Simulation summary

formula; system; functional; remark; F dissociation energy to an interstitial site 6.7 Å into GaAs, EF at EV of GaAs (positive if bound) [eV]; binding energy of F (positive for bound) referenced to the F interstitial 6.7 Å deep in GaAs, EF at midgap of GaAs [eV]; Eb (positive = bound) vs. F_i at 6.7 Å depth in GaAs, EF = E_CBM of GaAs [eV]
dangling bond on a Ga atom bonded to three As, with F added, near the interface of HfO2 on GaAs(110); 0.9 Å into the GaAs from interface 1, its upper (110) face against HfO2; DFT-r2SCAN; "one site in one model; the site was built around H, so may be tight; a lower structure may be missing; the passivant also bonds to other atoms; not checked against measurements"; 2.68; 2.68; 2.54